DFT results

crystal  space group  theory  result  measured
KInBr<sub>3</sub>  P-3  r²SCAN+rVV10  modulus of rigidity 7.7 GPa; elastic modulus (E) 20.0 GPa; Poisson ratio 0.30; density ρ 3.92 g/cm3; bulk modulus of elasticity 17.0 GPa; universal elastic anisotropy (A<sub>U</sub>) 0.79  -
Hf3Pd4Bi4  I-42m  r2SCAN meta-GGA  computed minimum direct band gap with spin-orbit coupling 0.81 eV  -
GaPSe<sub>4</sub>  C222<sub>1</sub>  r²SCAN+rVV10 shifted to the HSE06 gap  index of refraction for a-polarized light (589 nm) 3.08; refractive index n along [010] at λ = 589 nm 2.98; refractive index n in the crystallographic c direction at λ = 589 nm 2.96  -
Ti6AuAs2  P-62m  r2SCAN meta-GGA  reflectance at 450 nm 51 %; reflectance at 550 nm 52 %; reflectance at 633 nm 59 %; reflectance at 650 nm 60 %  -
Dy<sub>12</sub>Re<sub>5</sub>C<sub>15</sub>  P-62m  r2SCAN meta-GGA  number of electrons in occupied 5d states per Dy atom 2.0; E<sub>F</sub>-referenced center of mass of the occupied Dy 5d partial DOS -3.40 eV; number of electrons in occupied 5d states per Re atom 5.6; E<sub>F</sub>-referenced center of mass of the occupied Re 5d partial DOS -3.59 eV; number of electrons in occupied 2p states per C atom 3.2; E<sub>F</sub>-referenced center of mass of the occupied C 2p partial DOS -3.91 eV  -
vanadium(IV) oxide (VO<sub>2</sub>)  P1  r²SCAN+U  Curie point 167 K; mean-field estimate of the ordering temperature 268 K; paramagnetic Curie–Weiss temperature 240 K; magnon bandwidth W 269 meV; stiffness constant D in the magnon dispersion E = Dq² 189 meV Å²; exchange stiffness constant A<sub>ex</sub> 2.5 pJ/m  VO2 (rutile, P42/mnm): Curie-Weiss temperature = -720 K (magnetic susceptibility)
Y<sub>6</sub>Ga<sub>2</sub>S  P2<sub>1</sub>/c  r2SCAN meta-GGA  C<sub>46</sub> -0.3 GPa  -
Mg<sub>2</sub>Rh<sub>3</sub>Sb  P-3m1  r2SCAN meta-GGA  bare plasma frequency ω<sub>pl</sub> 4.03 eV; square root of the mean-square Fermi velocity 5.35 ×10⁵ m/s; ρλ 19.3 ×10⁻¹⁶ Ω m²; lowest Drude plasma frequency 3.95 eV; maximum Drude plasma frequency 4.19 eV; ρλ product along the best axis 19.2 ×10⁻¹⁶ Ω m²  -
Pt<sub>6</sub>CdSn  P4/mmm  r2SCAN meta-GGA  maximum ρλ over the transport axes 11.7 ×10⁻¹⁶ Ω m²  -
gold monofluoride (AuF)  P2<sub>1</sub>/m  r²SCAN+rVV10  bare plasma frequency ω<sub>pl</sub> 0.84 eV; square root of the mean-square Fermi velocity 2.57 ×10⁵ m/s; ρλ 207 ×10⁻¹⁶ Ω m²; lowest Drude plasma frequency 0.38 eV; maximum Drude plasma frequency 1.00 eV; ρλ product along the best axis 134 ×10⁻¹⁶ Ω m²  -
Co3Al2Si3  P-1  r2SCAN meta-GGA  saturation magnetization 0.12 T; spin polarization P at the Fermi energy -18 %  -
C8H24Cl2N4  P21/c  r²SCAN+rVV10  density-of-states mass of conduction electrons 2.0 m_0; effective density of states in the conduction band at room temperature 7.1e+19 cm⁻³; energy difference between the first and second conduction bands 0.00 eV; hole effective mass m<sub>h</sub>* 5.6 m_0; density-of-states mass m<sub>d</sub>* for holes 12 m_0; valence-band effective DOS at room temperature 9.9e+20 cm⁻³  -